First-principles data

CH3C(C)(CH3)NH2* dissociation into CH3C(C)CH3* and NH2* on Ir(111) by non-spin-polarized r²SCAN+rVV10//rev-vdW-DF2 in VASP (remark: the same calculation in rev-vdW-DF2 missed its lab check; these minima needn't be the lowest) → activation barrier of the forward step, referenced to the local minimum just before the saddle point 0.955 eV, reverse activation barrier from the local minimum immediately after the transition state 0.661 eV
PH2* → PH* + H* on Ru(0001) by non-spin-polarized r²SCAN+rVV10//rev-vdW-DF2 (remark: the same calculation in rev-vdW-DF2 missed its lab check; these minima needn't be the lowest) → activation barrier of the forward step, referenced to the local minimum just before the saddle point 0.007 eV, reverse activation barrier from the local minimum immediately after the transition state 0.975 eV
the reaction N(CH3)3* → CH3N(CH2)CH3* + H* on IrAl(110) by non-spin-polarized r²SCAN+rVV10//rev-vdW-DF2 (remark: the same calculation in rev-vdW-DF2 missed its lab check; these minima needn't be the lowest) → activation barrier of the forward step, referenced to the local minimum just before the saddle point 0.327 eV, reverse activation barrier from the local minimum immediately after the transition state 0.371 eV
RuO(OH)_ad → RuO_ad + OH_ad step on the RuAl(100) slab by non-spin-polarized r²SCAN+rVV10//rev-vdW-DF2 (remark: the same calculation in rev-vdW-DF2 missed its lab check; these minima needn't be the lowest) → activation barrier of the forward step, referenced to the local minimum just before the saddle point 0.209 eV, reverse activation barrier from the local minimum immediately after the transition state 0.341 eV
MoI3* → MoI2* + I* on Mo(111) by non-spin-polarized r²SCAN+rVV10//rev-vdW-DF2 (remark: the same calculation in rev-vdW-DF2 missed its lab check; these minima needn't be the lowest) → activation barrier of the forward step, referenced to the local minimum just before the saddle point 0.385 eV, reverse activation barrier from the local minimum immediately after the transition state 0.033 eV
reaction Ni(CH2CHCH2)(Cp)* → Ni(Cp)* + CH2CHCH2* on δ-Ni2Si(100) by non-spin-polarized r²SCAN+rVV10//rev-vdW-DF2 (remark: the same calculation in rev-vdW-DF2 missed its lab check; these minima needn't be the lowest) → activation barrier of the forward step, referenced to the local minimum just before the saddle point 0.217 eV, reverse activation barrier from the local minimum immediately after the transition state 0.541 eV
splitting of CH3CHCH2* into CH2CHCH2* and H* on the CoSi2(110) facet by non-spin-polarized r²SCAN+rVV10//rev-vdW-DF2 (remark: the same calculation in rev-vdW-DF2 missed its lab check; these minima needn't be the lowest) → activation barrier of the forward step, referenced to the local minimum just before the saddle point 0.113 eV, reverse activation barrier from the local minimum immediately after the transition state 0.223 eV
reaction RuH(PF3)* → Ru(PF3)* + H* on CsCl-type RuSi(110) by non-spin-polarized r²SCAN+rVV10//rev-vdW-DF2 in VASP (remark: the same calculation in rev-vdW-DF2 missed its lab check; these minima needn't be the lowest) → activation barrier of the forward step, referenced to the local minimum just before the saddle point 0.690 eV, reverse activation barrier from the local minimum immediately after the transition state 0.111 eV
splitting of SiHN(CH3)2* into SiN(CH3)2* and H* on the TaSi2(10-12) facet by non-spin-polarized r²SCAN+rVV10//rev-vdW-DF2 in VASP (remark: the same calculation in rev-vdW-DF2 missed its lab check; these minima needn't be the lowest) → activation barrier of the forward step, referenced to the local minimum just before the saddle point 0.015 eV, reverse activation barrier from the local minimum immediately after the transition state 0.097 eV
the reaction Al(C2H5)F2* → Al(C2H5)F* + F* on γ-TiAl(110) by non-spin-polarized r²SCAN+rVV10//rev-vdW-DF2 in VASP (remark: the same calculation in rev-vdW-DF2 missed its lab check; these minima needn't be the lowest) → activation barrier of the forward step, referenced to the local minimum just before the saddle point 0.718 eV, reverse activation barrier from the local minimum immediately after the transition state 0.196 eV
splitting of AlH2I* into AlH2* and I* on the RhAl(110) facet by non-spin-polarized r²SCAN+rVV10//rev-vdW-DF2 in VASP (remark: the same calculation in rev-vdW-DF2 missed its lab check; these minima needn't be the lowest) → activation barrier of the forward step, referenced to the local minimum just before the saddle point 0.174 eV, reverse activation barrier from the local minimum immediately after the transition state 0.965 eV
splitting of SiHCl2* into SiCl2* and H* on the ZrSi2(021) facet by non-spin-polarized r²SCAN+rVV10//rev-vdW-DF2 in VASP (remark: the same calculation in rev-vdW-DF2 missed its lab check; these minima needn't be the lowest) → activation barrier of the forward step, referenced to the local minimum just before the saddle point 0.141 eV, reverse activation barrier from the local minimum immediately after the transition state 0.126 eV
splitting of Al(CH3)2ClI* into Al(CH3)2I* and Cl* on the Al3Sc(111) facet by non-spin-polarized r²SCAN+rVV10//rev-vdW-DF2 (remark: the same calculation in rev-vdW-DF2 missed its lab check; these minima needn't be the lowest) → activation barrier of the forward step, referenced to the local minimum just before the saddle point 0.329 eV, reverse activation barrier from the local minimum immediately after the transition state 0.464 eV
reaction MoO2(NH2)Cl2* → MoO2(NH2)Cl* + Cl* on β-Mo2N(001) by non-spin-polarized r²SCAN+rVV10//rev-vdW-DF2 (remark: the same calculation in rev-vdW-DF2 missed its lab check; these minima needn't be the lowest) → activation barrier of the forward step, referenced to the local minimum just before the saddle point 0.079 eV, reverse activation barrier from the local minimum immediately after the transition state 0.226 eV
reaction MoCl* + H* → Mo* + HCl* on hexagonal MoSi2(10-11) by non-spin-polarized r²SCAN+rVV10//rev-vdW-DF2 (remark: the same calculation in rev-vdW-DF2 missed its lab check; these minima needn't be the lowest) → activation barrier of the forward step, referenced to the local minimum just before the saddle point 2.292 eV, reverse activation barrier from the local minimum immediately after the transition state 0.012 eV
reaction TiI4* + Si* → TiI3* + SiI* on TiSi(210) by non-spin-polarized r²SCAN+rVV10//rev-vdW-DF2 in VASP (remark: the same calculation in rev-vdW-DF2 missed its lab check; these minima needn't be the lowest) → activation barrier of the forward step, referenced to the local minimum just before the saddle point 0.125 eV, reverse activation barrier from the local minimum immediately after the transition state 0.501 eV